DFT (r2SCAN) run on Mg17Al11Si (magnesium aluminum silicide) (space group #8) finished: E_f = -0.01 eV/atom